{"formula": "amorphous 1:1:2 indium-gallium-zinc oxide", "case": "O atom (of a hydroxyl; neighbours Zn at 1.89 Å (which has 4 O), Zn at 1.94 Å (4 O), In at 2.29 Å (6 O); H at 1.002 Å; 1.0 Å from the defect) at interstitial H (charge -1; as a hydroxyl; nearest metals Zn at 2.6 Å, Zn at 2.6 Å, Ga at 2.6 Å, Ga at 2.6 Å and In at 2.9 Å)", "xc": "LAK on r²SCAN geometries", "remark": "such values missed their lab check; a learned potential made the glass; metals trap two of the electrons, and in HSE06 such forms are almost never as stable as charge +1; includes a lasting rearrangement of the glass", "oxygen-17 quadrupolar coupling C_Q [MHz]": -4.60, "EFG asymmetry parameter η": 0.40}
{"formula": "product complex of the gas-phase reaction Hf(MeCp)2(CH3)2 + HOSiH2OSiH2OH → Hf(OSiH2OSiH2OH)(MeCp)(CH3)2 + MeCpH", "case": "singlet; second reactant: a molecular model of a pair of neighbouring silanols; surface modeled: silica; MeCpH: 1-methylcyclopentadiene", "xc": "ωB97X-D3(BJ)", "d(H–C) for the bond formed by the reaction [angstrom]": 1.10, "Mayer bond order for the hydrogen–carbon bond established in the course of the reaction": 0.90}
{"formula": "polar orthorhombic (Pca21) Hf0.5Zr0.5O2", "case": "(001) film at 0% biaxial strain, one quasi-random Hf16Zr16O64 cell, uniform polarization reversal with the polar and spacer layers swapping roles", "xc": "DFT-LDA", "remark": "the same calculation in r2SCAN+rVV10 missed its lab check; real films switch at far lower fields", "intrinsic coercive field from max. dE/dP along the path, forward switching [MV/cm]": 14.7, "intrinsic coercive field from max. dE/dP along the path, backward switching [MV/cm]": 14.7}
{"formula": "cubic strontium titanium oxide", "case": "substitutional Ru on the Ti site (Ru_Ti)", "xc": "r2SCAN meta-GGA", "remark": "the spin is unsure", "number of unpaired electrons per defect of charge +4": 0.0, "number of unpaired electrons per defect of charge +3": 1, "number of unpaired electrons per defect of charge +2": 2, "number of unpaired electrons per defect of charge +1": 3, "number of unpaired electrons per defect of charge 0": 2, "number of unpaired electrons per defect of charge -1": 1}
{"formula": "adsorbed Si atom on Al3Sc(111) with mixed Al–Sc termination", "xc": "r²SCAN+rVV10//rev-vdW-DF2", "remark": "the same calculation in rev-vdW-DF2 missed its lab check", "E_form using SiH4 gas and H2 gas as references [eV]": -0.48}
{"formula": "monoclinic HfO2", "sg": "P21/c", "case": "interstitial Ta, net spin 0 μB at charge +5 and 1 μB at charge +4", "xc": "HSE06 hybrid DFT", "remark": "the same atoms are lower as another defect; an unsure charge correction; the host also self-traps holes; such energies were too low in their lab check", "vertical PL energy, valence band hole captured by the defect at q = +4 [eV]": 1.28, "vertical optical transition energy for hole ionization at q = +5 [eV]": 3.16}
{"formula": "single Ru atom adsorbed on a pseudomorphic Ta bilayer on Mo(110)", "xc": "r²SCAN+rVV10", "remark": "the added element's arrangement is assumed", "closest Ta separation at the diffusion saddle point (lowest-barrier hop) [angstrom]": 2.37, "adatom z coordinate at the saddle point of the easiest hop, with the clean surface's topmost atom at z = 0 [angstrom]": 1.80, "net Bader charge at the saddle point of the lowest-energy hopping path [e]": -0.84, "magnitude of the adatom's Hirshfeld spin moment at the transition state of the lowest-barrier hop [μB]": 0.00}
{"formula": "Al2SiO5 in non-crystalline form", "case": "reaction Al-O + H2O → Al-OH + H-O of one molecule with one Al-O bond, mean from a sample of 3 typical bonds", "xc": "r²SCAN+rVV10", "remark": "this method missed its lab check on reaction energies; a learned potential made the glass; the search is unsure in glasses with a metal; at some sites the attacked bond doesn't fully break", "ΔE_r with respect to the isolated gas molecule and the empty glass host (exothermic if < 0) [eV]": 0.44}